With DFT-r2SCAN, we obtain for the (11-21) surface plane of Zr3CoNiPdAl3 (P-6) (NiAl termination above Zr) a work function Φ of 4.28 eV.
Calculations on the complex formed by interstitial H and substitutional N on the O site in alpha-aluminum oxide (R-3c) with DFT-r2SCAN (remark: N_O–H_i(+4) may not be converged; the host may rearrange around N_O–H_i(+4)) yield an Eb (N_O³⁺ + H_i⁺ → (N_O–H_i)⁴⁺, isolated defects minus complex) of -0.90 eV.
With r2SCAN+rVV10, we obtain for the (111) surface plane of Cu(OTf)2 (CuC2S2O6F6) (P-1) (CS termination above OF, from the bulk band edges) a CBM depth below vacuum of 5.48 eV.
With DFT-r2SCAN, we obtain for the (010) surface plane of polar orthorhombic zirconium dioxide (O termination above Zr, O and O, from the bulk band edges) a VBM depth below vacuum of 7.63 eV.
With DFT-r2SCAN, we obtain for the (110) surface of Sr11In3Al4 (Fm-3m) (ending in 2 In over 2 Sr and 5 Sr) an E_surf of 0.51 J/m^2.
Calculations on Cr on Mg's site in MgInAlTe4 (I-4) with r2SCAN+rVV10 with HSE06 band edges yield a zero-phonon line energy E_ZPL for capture of a hole by the defect with charge -1 of 1.42 eV, a lattice relaxation energy for hole capture by the -1 charge state of 0.15 eV, a ⟨ħω⟩ (h⁺ capture, initial q = -1) of 20 meV, a lower bound on the electron–phonon coupling strength (Huang–Rhys S) for hole capture at defect charge -1 of 7.4, a classical barrier for nonradiative hole capture in charge state -1 of 2.75 eV and a PL peak position for radiative hole capture by the -1 charge state of 1.27 eV.
Calculations on SnV2Br6 (C2/m) with r2SCAN+U+rVV10 yield a volume per atom of 28.7 Å³ per atom.
With r2SCAN+U, we obtain for the random-alloy phase of CaV0.75Sc1.25O4 (P21/c) a volume per atom of 11.3 Å³ per atom.